Calculated properties

Within r2SCAN, B$_{5}$HfNbSnTi (#63) is found to have a magnetic moment of 0.00 μB per atom.
CsN$_{4}$ReSi (#164) was studied in r2SCAN+rVV10, where its density equals 5.58 g/cm³, its decomposition energy (negative if stable) equals 41 meV per atom and its cohesive energy (E$_{coh}$) equals 5.33 eV/atom.
the (0001) BMoS$_{3}$ surface (#164) was studied in r2SCAN+rVV10, where its surface formation energy equals 0.18 J m⁻².
Within r2SCAN+U, BaMnF$_{4}$ (barium manganese fluoride) (#36) is found to have a modulus of rigidity (G) of 24 GPa and a modulus of elasticity of 62 GPa.
Within r2SCAN+U, FeSbO3 (R-3) is found to have a theoretical lowest direct bandgap of 2.14 eV and a bandgap calculated with spin–orbit coupling (SOC) of 2.04 eV.
Within r2SCAN, Pt$_{2}$Sb$_{3}$ (#148) is found to have a formation energy of -0.40 eV/atom.
Within r2SCAN, B$_{2}$Cr$_{2}$P (#12) is found to have a maximum on-site magnetic moment of 1.08 μ_B, a magnetic polarization J of 0.00 T, an absolute DOS spin polarization at E$_{F}$ of 0.00 % and a min(E$_{non}$-FM) − E$_{FM}$ of -10 meV per magnetic atom.
Within HSE06, ordered CdTe$_{0.5}$Se$_{0.5}$ (#65) is found to have a theoretical E$_{gap}$ of 1.52 eV.
Within HSE06, AlAsS (#55) is found to have a theoretical E$_{gap}$ of 2.22 eV.
Within r2SCAN, C$_{4}$NTi$_{4}$V (#87) is found to have an average volume per atom of 9.8 Å³/atom.
Be on the Al site ($\mathrm{Be_{Al}}$) in Al$_{6}$As$_{4}$BeSe$_{4}$ (#216) was studied in r2SCAN+rVV10, against HSE06's band edges, where its defect donor level below the conduction band edge equals 2.17 eV, its acceptor ionisation energy (E$_{A}$ − E$_{V}$) equals 0.26 eV and its depth ΔE of the deepest defect level from the closer of E$_{c}$ and E$_{v}$ equals 0.26 eV.
YB$_{3}$O$_{6}$ (yttrium metaborate) (#1) was studied in HSE06, where its theoretical lowest direct bandgap equals 7.14 eV.